{"compound": "amorphous SiO2 with 4.1 OH per nm²", "system": "pentakis(dimethylamido)tantalum adsorbed, 1.45 nm² cell", "method": "transition-state theory on rev-vdW-DF2//r2SCAN+rVV10", "remark": "not checked against measurements; one patch of a glass that a learned potential made; the slab has a lower form", "molecular desorption activation energy from the local Arrhenius slope at 250 °C [eV]": 1.05, "log10 of the molecular desorption rate constant in s⁻¹ at 150 °C": 7.3, "log10 of the molecular desorption rate constant in s⁻¹ at 250 °C": 9.7, "log10 of the molecular desorption rate constant in s⁻¹ at 350 °C": 11.3, "log10 of the molecular desorption rate constant in s⁻¹ at 450 °C": 12.4}